| crystal | symmetry | case | functional | ⟨v_F⟩ [×10⁵ m/s] |
|---|---|---|---|---|
| SrPtGe | #198 | geometry optimized at the r²SCAN level | r2SCAN with spin–orbit coupling | 5.95 |
| Y4PtGa12 | Im-3m | r2SCAN structure | DFT-r2SCAN | 6.97 |
| B20 RhSi | P213 | r2SCAN structure | DFT-PBEsol | 3.16 |
| YPd₂Ga | #62 | r2SCAN-relaxed structure, c < b < a | LAK | 4.30 |
| Zr5Sb3As | P63/mcm | r2SCAN structure | LAK | 3.85 |
| LaZnSn | #194 | geometry optimized at the r²SCAN level | DFT-PBEsol | 4.04 |
| La₄C₅Cl₂ | #12 | r2SCAN-relaxed structure, b < c < a | LAK | 4.62 |
| CoPdP | P4/nmm | r2SCAN structure | DFT-r2SCAN | 4.22 |
| TiP-type ZrAs | P63/mmc | r2SCAN structure | r2SCAN with spin–orbit coupling | 4.74 |
| NiGa₅ | #140 | geometry optimized at the r²SCAN level | DFT-HSE06 | 10.6 |
| LaB₆ (lanthanum hexaboride) | #221 | geometry optimized at the r²SCAN level | DFT-HSE06 | 12.6 |
| Sr3Au2 | R-3 | r2SCAN structure | LAK | 3.83 |
| CaPtSi | P21/c | r2SCAN structure, axes b < a < c | DFT-PBEsol | 5.19 |
| breithauptite (nickel monoantimonide) | #194 | geometry optimized at the r²SCAN level | r2SCAN with spin–orbit coupling | 8.24 |
| Mg3Hg | R32 | r2SCAN structure | r2SCAN with spin–orbit coupling | 6.85 |
| PtSn₄ | #68 | at the r2SCAN equilibrium geometry, lattice constants ordered c < a < b | DFT-HSE06 | 7.83 |